Calculated properties

According to GGA-PBEsol, polar Pca2₁ HfO2 containing La on 12.5% of cation sites together with compensating O-site vacancies on 3.12% of O sites (in-plane lattice fixed to the polar phase's (111) plane at +2% biaxial strain, most stable orientation of this phase, one Hf28La4O62 special quasirandom structure) (remark: not checked against measurements; the best-oriented polar phase is strongly distorted) has a total energy referenced to the monoclinic film of -4.3 meV per formula unit.